Computed values

When CaInSb [Cmcm] is calculated with r2SCAN+rVV10, the imaginary dielectric function ε_2 (interband only) at 3 eV is 21 and the imaginary dielectric function ε_2 (interband only) at 5 eV is 6.7.
We ran r2SCAN+rVV10 on PdGe2Te4 [R-3m] and found that its imaginary dielectric function ε_2 (interband only) at 3 eV is 15 and its imaginary dielectric function ε_2 (interband only) at 5 eV is 6.2.
We ran DFT (r2SCAN) on MnPd7Sb2 [I4/mmm] and found that its imaginary dielectric function ε_2 (interband only) at 0.5 eV is 57, its imaginary dielectric function ε_2 (interband only) at 0.75 eV is 36, its imaginary dielectric function ε_2 (interband only) at 1 eV is 24, its imaginary dielectric function ε_2 (interband only) at 1.25 eV is 21, its imaginary dielectric function ε_2 (interband only) at 1.5 eV is 25 and its imaginary dielectric function ε_2 (interband only) at 2 eV is 22.
When Ca2LaNi6Zn9 [P6/mmm] is calculated with DFT (r2SCAN), the imaginary dielectric function ε_2 (interband only) at 0.5 eV is 83, the imaginary dielectric function ε_2 (interband only) at 0.75 eV is 45, the imaginary dielectric function ε_2 (interband only) at 1 eV is 29, the imaginary dielectric function ε_2 (interband only) at 1.25 eV is 21, the imaginary dielectric function ε_2 (interband only) at 1.5 eV is 17 and the imaginary dielectric function ε_2 (interband only) at 2 eV is 17.
We ran DFT (r2SCAN) on Au2ZnGa [C2/c] and found that its imaginary dielectric function ε_2 (interband only) at 3 eV is 8.3 and its imaginary dielectric function ε_2 (interband only) at 5 eV is 4.1.
We ran DFT (r2SCAN) on BaPd2Ga2Al [Cmcm] and found that its imaginary dielectric function ε_2 (interband only) at 0.5 eV is 63, its imaginary dielectric function ε_2 (interband only) at 0.75 eV is 49, its imaginary dielectric function ε_2 (interband only) at 1 eV is 31, its imaginary dielectric function ε_2 (interband only) at 1.25 eV is 23, its imaginary dielectric function ε_2 (interband only) at 1.5 eV is 21 and its imaginary dielectric function ε_2 (interband only) at 2 eV is 15.
When Ba2YCu3O7 [Pmmm] is calculated with DFT (r2SCAN), the imaginary dielectric function ε_2 (interband only) at 0.5 eV is 7.1, the imaginary dielectric function ε_2 (interband only) at 0.75 eV is 4.2, the imaginary dielectric function ε_2 (interband only) at 1 eV is 8.8, the imaginary dielectric function ε_2 (interband only) at 1.25 eV is 7.9, the imaginary dielectric function ε_2 (interband only) at 1.5 eV is 5.8 and the imaginary dielectric function ε_2 (interband only) at 2 eV is 3.4.
When Ta3Ni4 [I4/mmm] is calculated with DFT (r2SCAN), the imaginary dielectric function ε_2 (interband only) at 0.5 eV is 26, the imaginary dielectric function ε_2 (interband only) at 0.75 eV is 29, the imaginary dielectric function ε_2 (interband only) at 1 eV is 25, the imaginary dielectric function ε_2 (interband only) at 1.25 eV is 19, the imaginary dielectric function ε_2 (interband only) at 1.5 eV is 20 and the imaginary dielectric function ε_2 (interband only) at 2 eV is 25.
When SrIr [P63/mmc] is calculated with DFT (r2SCAN), the imaginary dielectric function ε_2 (interband only) at 0.5 eV is 5.4, the imaginary dielectric function ε_2 (interband only) at 0.75 eV is 6.0, the imaginary dielectric function ε_2 (interband only) at 1 eV is 6.2, the imaginary dielectric function ε_2 (interband only) at 1.25 eV is 6.3, the imaginary dielectric function ε_2 (interband only) at 1.5 eV is 7.9 and the imaginary dielectric function ε_2 (interband only) at 2 eV is 15.
When NiPd2Zn3 [P-3m1] is calculated with DFT (r2SCAN), the imaginary dielectric function ε_2 (interband only) at 3 eV is 8.0 and the imaginary dielectric function ε_2 (interband only) at 5 eV is 6.2.
We ran DFT (r2SCAN) on Ba3Al2SnSi [Imm2] and found that its imaginary dielectric function ε_2 (interband only) at 3 eV is 13 and its imaginary dielectric function ε_2 (interband only) at 5 eV is 5.5.
When ordered Ba0.75Sr0.25Au [Im-3m] is calculated with DFT (r2SCAN), the imaginary dielectric function ε_2 (interband only) at 0.5 eV is 22, the imaginary dielectric function ε_2 (interband only) at 0.75 eV is 7.0, the imaginary dielectric function ε_2 (interband only) at 1 eV is 6.2, the imaginary dielectric function ε_2 (interband only) at 1.25 eV is 5.9, the imaginary dielectric function ε_2 (interband only) at 1.5 eV is 6.7 and the imaginary dielectric function ε_2 (interband only) at 2 eV is 6.2.
We ran DFT (r2SCAN) on CeIrGe [Pnma] and found that its imaginary dielectric function ε_2 (interband only) at 0.5 eV is 57, its imaginary dielectric function ε_2 (interband only) at 0.75 eV is 45, its imaginary dielectric function ε_2 (interband only) at 1 eV is 34, its imaginary dielectric function ε_2 (interband only) at 1.25 eV is 30, its imaginary dielectric function ε_2 (interband only) at 1.5 eV is 26 and its imaginary dielectric function ε_2 (interband only) at 2 eV is 22.
When Ca2Ni3Ge [P63/mmc] is calculated with DFT (r2SCAN), the imaginary dielectric function ε_2 (interband only) at 0.5 eV is 57, the imaginary dielectric function ε_2 (interband only) at 0.75 eV is 49, the imaginary dielectric function ε_2 (interband only) at 1 eV is 37, the imaginary dielectric function ε_2 (interband only) at 1.25 eV is 24, the imaginary dielectric function ε_2 (interband only) at 1.5 eV is 22 and the imaginary dielectric function ε_2 (interband only) at 2 eV is 13.
We ran DFT (r2SCAN) on HfMnFe4 [F-43m] and found that its imaginary dielectric function ε_2 (interband only) at 3 eV is 15 and its imaginary dielectric function ε_2 (interband only) at 5 eV is 9.6.
We ran DFT (r2SCAN) on ScNi4P3 [P4/mmm] and found that its imaginary dielectric function ε_2 (interband only) at 0.5 eV is 31, its imaginary dielectric function ε_2 (interband only) at 0.75 eV is 20, its imaginary dielectric function ε_2 (interband only) at 1 eV is 18, its imaginary dielectric function ε_2 (interband only) at 1.25 eV is 15, its imaginary dielectric function ε_2 (interband only) at 1.5 eV is 15 and its imaginary dielectric function ε_2 (interband only) at 2 eV is 13.